First-principles data

| formula | space group | system | functional | work function [eV] |
|---|---|---|---|---|
| MnNiSn | Cmcm | (011) surface | r2SCAN meta-GGA | 4.30 |
| Cu4Nd3Ge4 | Immm | (121) surface plane | r2SCAN meta-GGA | 3.77 |
| RuSmGe | I4/mmm | (001) surface plane | r2SCAN meta-GGA | 2.93 |
| Bi2PtO4 | P4/ncc | (100) surface | r2SCAN meta-GGA | 5.47 |